DFT results

Q: What does PBEsol give for the (001) surface of silicon after addition of 1 Si and 4 H (geometry 872783)?
A: The energy relative to the initial configuration is -1.03 eV.